Simulation summary

crystal	space group	functional	remark	electron effective mass [m₀]
monoclinic BaSr$_{3}$Pd$_{4}$Te$_{4}$	C2	r²SCAN	doubtful	0.61